Compound & Space group & Case & Method & Theoretical energy separation between the highest filled and lowest empty states [eV] \\
\hline
Sr6Sn2O & P21/c & neutral Sr vacancy (site 3 of 3), 36-atom cell & r²SCAN & 0.108 \\
stannite CZGSe & #121 & - & rMS-RPBEl & 0.000 \\